Simulation summary

Compound  Theory  Remark  Energy of formation from CH<sub>4</sub>(g) and H<sub>2</sub>(g) [eV]
CH<sub>2</sub>CCC/Ru(10-15)  r2SCAN+rVV10//rev-vdW-DF2  the same calculation in rev-vdW-DF2 missed its lab check  4.32